Computed values

According to r2SCAN, the (010) surface plane of Ir₃Mo₂B₅ in Imm2 (terminated by half a plane of IrB, with Ir beneath) has a directionally averaged tensile surface stress of 1.4 N/m.
At the r2SCAN with HSE06 band edges level, a N atom occupying a Se lattice site in CdCu₂SiSeS₃ in Cm (under the most favorable growth conditions for the defect) (remark: further charges may be stable) shows a defect formation enthalpy with the Fermi energy at midgap of 2.62 eV.